Calculated properties

Crystal & Case & Method & Remark & co-adsorption energy of both molecules before reaction (negative if bound) [eV] & ΔEr from isolated reactants to desorbed products [eV] & Reaction energy from the separated reactants to the separated products, at the best site found [eV] & Reaction energy before product desorption, relative to the separated reactants [eV] & Desorption energy (E_des) of both product molecules [eV] \\
\hline
hydroxylated α-cristobalite SiO2(101) with 4.9 single silanols per nm² & etch step (*O)SiF3 + HF(g) + H2O(g) → *OH + H2O(g) + SiF4(g) (HF breaking the last Si-O back bond, with H2O as the proton's relay; once the site has reacted with 2 HF), 1.63 nm² cell & HSE06-D3(BJ)//r2SCAN+rVV10 & not checked against measurements & -1.28 & -0.03 & -0.11 & -0.96 & 0.94 \\